First-principles data

HSE06 on r2SCAN geometries run on InGaZnO₄ in the amorphous phase, Zn atom (neighbours O at 1.86, 1.98 and 2.05 Å; nearest metal Ga at 2.76 Å; 1.9 Å from the defect) at an O vacancy (charge +1; the missing O was bonded to 2 Ga and 1 Zn; nearest metals Ga at 1.7 Å, Zn at 1.9 Å, In at 2.8 Å, Ga at 2.8 Å and In at 3.4 Å) (remark: not checked against measurements; a learned potential made the glass; the isotropic part lacks core polarization; this form is never the stable one in HSE06) finished: isotropic ⁶⁷Zn hyperfine coupling = 125 MHz, principal ⁶⁷Zn hyperfine value (smallest in size) = 112 MHz, principal ⁶⁷Zn hyperfine value (middle in size) = 118 MHz, principal ⁶⁷Zn hyperfine value (largest in size) = 144 MHz
HSE06 on r2SCAN geometries run on amorphous ternary oxide containing gallium and zinc in a mole ratio of 2 to 1, Zn atom (neighbours O at 1.93, 1.95, 2.08 and 2.10 Å; H at 1.79 Å; nearest metal Zn at 2.94 Å; 1.79 Å from the defect) at interstitial H (charge 0; as H on metal; nearest metals Zn at 1.8 Å, Zn at 1.9 Å, Zn at 2.8 Å, Zn at 3.1 Å and Ga at 3.3 Å) (remark: a learned potential made the glass; the isotropic part lacks core polarization; this form is never the stable one in HSE06) finished: isotropic ⁶⁷Zn hyperfine coupling = -43.9 MHz, principal ⁶⁷Zn hyperfine value (smallest in size) = -27.8 MHz, principal ⁶⁷Zn hyperfine value (middle in size) = -47.3 MHz, principal ⁶⁷Zn hyperfine value (largest in size) = -56.4 MHz
LAK on r2SCAN geometries run on amorphous InGaZnO_x (In/Ga/Zn molar ratio 2/1/3), Zn atom (neighbours O at 1.90, 1.94 and 2.09 Å; H at 1.70 Å; nearest metal In at 3.04 Å; 1.7 Å from the defect) at an O vacancy holding one H (charge 0; as H on metal; the missing O was bonded to 2 In and 1 Zn; nearest metals Zn at 1.8 Å, In at 2.1 Å, In at 2.3 Å, In at 3.4 Å and Zn at 3.4 Å) (remark: not checked against measurements; a learned potential made the glass; it may ionize in a larger cell; the isotropic part lacks core polarization; this form is never the stable one in HSE06) finished: isotropic ⁶⁷Zn hyperfine coupling = 41.9 MHz, principal ⁶⁷Zn hyperfine value (smallest in size) = 38.9 MHz, principal ⁶⁷Zn hyperfine value (middle in size) = 39.9 MHz, principal ⁶⁷Zn hyperfine value (largest in size) = 46.8 MHz
LAK on r2SCAN geometries run on amorphous InGaZnO_x (In/Ga/Zn molar ratio 1/3/6), Zn atom (neighbours O at 1.94, 1.94 and 1.97 Å; nearest metal Ga at 2.62 Å; 5.56 Å from the defect) at an O vacancy holding one H (charge 0; as H on metal; the missing O was bonded to 2 Ga and 2 Zn; nearest metals Zn at 1.8 Å, Zn at 2.2 Å, Ga at 2.7 Å, Ga at 3.1 Å and Ga at 3.4 Å) (remark: not checked against measurements; a learned potential made the glass; the isotropic part lacks core polarization; this form is never the stable one in HSE06) finished: isotropic ⁶⁷Zn hyperfine coupling = 114 MHz, principal ⁶⁷Zn hyperfine value (smallest in size) = 102 MHz, principal ⁶⁷Zn hyperfine value (middle in size) = 111 MHz, principal ⁶⁷Zn hyperfine value (largest in size) = 129 MHz
HSE06 on r2SCAN geometries run on amorphous ternary oxide containing gallium and zinc in a mole ratio of 1 to 2, Zn atom (neighbours O at 1.90, 1.95 and 1.99 Å; nearest metal Zn at 2.67 Å; 1.75 Å from the defect) with the most spin in its sphere at an O vacancy (charge +1; the missing O was bonded to 4 Zn; nearest metals Zn at 1.7 Å, Zn at 1.7 Å, Zn at 2.2 Å, Zn at 3.2 Å and Zn at 3.3 Å) (remark: not checked against measurements; a learned potential made the glass; the structure isn't a minimum in HSE06; the isotropic part lacks core polarization; this form is never the stable one in HSE06) finished: isotropic ⁶⁷Zn hyperfine coupling = 304 MHz, principal ⁶⁷Zn hyperfine value (smallest in size) = 290 MHz, principal ⁶⁷Zn hyperfine value (middle in size) = 293 MHz, principal ⁶⁷Zn hyperfine value (largest in size) = 329 MHz
r2SCAN run on amorphous ternary oxide containing indium and zinc in a mole ratio of 1 to 5, Zn atom (neighbours O at 1.93, 1.99, 2.00 and 2.04 Å; H at 1.82 Å; nearest metal Zn at 2.86 Å; 1.82 Å from the defect) at interstitial H (charge 0; as H on metal; nearest metals Zn at 1.7 Å, Zn at 1.8 Å, Zn at 2.1 Å, Zn at 3.0 Å and Zn at 3.1 Å) (remark: a learned potential made the glass; the structure isn't a minimum in HSE06; the isotropic part lacks core polarization; this form is never the stable one in HSE06) finished: isotropic ⁶⁷Zn hyperfine coupling = -43.7 MHz, principal ⁶⁷Zn hyperfine value (smallest in size) = -30.2 MHz, principal ⁶⁷Zn hyperfine value (middle in size) = -42.5 MHz, principal ⁶⁷Zn hyperfine value (largest in size) = -58.3 MHz
LAK on r2SCAN geometries run on amorphous InGaZnO_x (In/Ga/Zn molar ratio 1/1/2), Zn atom (neighbours O at 1.87, 1.99, 2.02 and 2.03 Å; nearest metal Zn at 2.95 Å; 4.84 Å from the defect) at an O vacancy holding one H (charge 0; as H on metal; the missing O was bonded to 2 Ga and 1 Zn; nearest metals In at 1.9 Å, Zn at 2.2 Å, Ga at 2.7 Å, In at 3.0 Å and Ga at 3.1 Å) (remark: not checked against measurements; a learned potential made the glass; it may ionize in a larger cell; the isotropic part lacks core polarization; this form is never the stable one in HSE06) finished: isotropic ⁶⁷Zn hyperfine coupling = 15.6 MHz, principal ⁶⁷Zn hyperfine value (smallest in size) = 14.3 MHz, principal ⁶⁷Zn hyperfine value (middle in size) = 14.8 MHz, principal ⁶⁷Zn hyperfine value (largest in size) = 17.6 MHz
r2SCAN run on amorphous ternary oxide containing indium and zinc in a mole ratio of 1 to 3, Zn atom (neighbours O at 1.87, 1.94, 2.00 and 2.10 Å; nearest metal Zn at 2.83 Å; 3.14 Å from the defect) at interstitial H (charge 0; as H on metal; nearest metals Zn at 1.7 Å, Zn at 2.0 Å, Zn at 2.0 Å, Zn at 2.7 Å and Zn at 3.1 Å) (remark: a learned potential made the glass; the structure isn't a minimum in HSE06; the isotropic part lacks core polarization; this form is never the stable one in HSE06) finished: isotropic ⁶⁷Zn hyperfine coupling = -6.1 MHz, principal ⁶⁷Zn hyperfine value (smallest in size) = -5.3 MHz, principal ⁶⁷Zn hyperfine value (middle in size) = -6.1 MHz, principal ⁶⁷Zn hyperfine value (largest in size) = -6.9 MHz
HSE06 on r2SCAN geometries run on amorphous ternary oxide containing gallium and zinc in a mole ratio of 1 to 5, Zn atom (neighbours O at 1.93, 1.94 and 2.04 Å; nearest metal Zn at 2.71 Å; 1.97 Å from the defect) at an O vacancy (charge +1; the missing O was bonded to 4 Zn; nearest metals Zn at 1.8 Å, Zn at 2.0 Å, Zn at 2.2 Å, Zn at 2.7 Å and Zn at 3.6 Å) (remark: not checked against measurements; a learned potential made the glass; the isotropic part lacks core polarization; this form is never the stable one in HSE06) finished: isotropic ⁶⁷Zn hyperfine coupling = 192 MHz, principal ⁶⁷Zn hyperfine value (smallest in size) = 181 MHz, principal ⁶⁷Zn hyperfine value (middle in size) = 184 MHz, principal ⁶⁷Zn hyperfine value (largest in size) = 212 MHz
r2SCAN run on amorphous InGaZnO_x (In/Ga/Zn molar ratio 4/2/3), Zn atom (neighbours O at 1.87, 1.93 and 1.96 Å; nearest metal Zn at 2.85 Å; 2.19 Å from the defect) at an O vacancy (charge +1; the missing O was bonded to 1 In, 1 Ga and 2 Zn; nearest metals Ga at 1.9 Å, Zn at 2.2 Å, Zn at 2.2 Å, In at 2.9 Å and Ga at 3.2 Å) (remark: not checked against measurements; a learned potential made the glass; the isotropic part lacks core polarization; this form is never the stable one in HSE06) finished: isotropic ⁶⁷Zn hyperfine coupling = 14.0 MHz, principal ⁶⁷Zn hyperfine value (smallest in size) = 7.7 MHz, principal ⁶⁷Zn hyperfine value (middle in size) = 11.7 MHz, principal ⁶⁷Zn hyperfine value (largest in size) = 22.7 MHz
HSE06 on r2SCAN geometries run on amorphous InGaZnO_x (In/Ga/Zn molar ratio 1/3/2), Zn atom (neighbours O at 1.94, 1.97, 1.98 and 2.07 Å; nearest metal Ga at 2.94 Å; 4.92 Å from the defect) at an O vacancy (charge +1; the missing O was bonded to 1 In and 2 Ga; nearest metals Ga at 1.8 Å, Ga at 1.8 Å, In at 2.5 Å, Ga at 3.0 Å and Zn at 3.2 Å) (remark: not checked against measurements; a learned potential made the glass; the isotropic part lacks core polarization; this form is never the stable one in HSE06) finished: isotropic ⁶⁷Zn hyperfine coupling = 11.5 MHz, principal ⁶⁷Zn hyperfine value (smallest in size) = 10.7 MHz, principal ⁶⁷Zn hyperfine value (middle in size) = 10.9 MHz, principal ⁶⁷Zn hyperfine value (largest in size) = 12.9 MHz
LAK on r2SCAN geometries run on amorphous In-Ga-Zn oxide (In:Ga:Zn = 5:1:6), Zn atom (neighbours O at 1.89, 1.89 and 1.92 Å; H at 1.77 Å; nearest metal Zn at 2.79 Å; 1.77 Å from the defect) at interstitial H (charge 0; as H on metal; nearest metals Zn at 1.8 Å, Zn at 1.8 Å, Zn at 1.8 Å, In at 2.9 Å and Zn at 3.3 Å) (remark: a learned potential made the glass; the structure isn't a minimum in HSE06; the isotropic part lacks core polarization; this form is never the stable one in HSE06) finished: isotropic ⁶⁷Zn hyperfine coupling = -24.5 MHz, principal ⁶⁷Zn hyperfine value (smallest in size) = -13.9 MHz, principal ⁶⁷Zn hyperfine value (middle in size) = -23.3 MHz, principal ⁶⁷Zn hyperfine value (largest in size) = -36.3 MHz